DFT results

r²SCAN run on Zr₂RhIr₃Zn₂ (space group Pn3̄m, no. 224) finished: volume = 15.6 Å³/atom